an O vacancy with added N near the interface of amorphous Al2O3 on amorphous InGaZn4O7 (1.0 Å into the amorphous InGaZn4O7 from interface 1) was studied in HISS (remark: one site in one model; shallow levels aren't counted; a nearby site is lower; a lower state of another sort isn't counted; includes a wider rearrangement of the stack; a more oxidized form may be more stable), where its stable charge with the Fermi level at the VBM of amorphous InGaZn4O7 equals 5 e.

Within TASK, C_O near the a-HfO₂/a-InGaZn₄O₇ interface (distance from interface 1 into the amorphous HfO₂: 0.2 Å) (remark: one site in one model; shallow levels aren't counted; includes a wider rearrangement of the stack; its depth differs with its charge) is found to have a stable charge with the Fermi level at the VBM of amorphous InGaZn4O7 of 6 e and a stable charge with the Fermi level at the CBM of amorphous InGaZn4O7 of 0.00 e.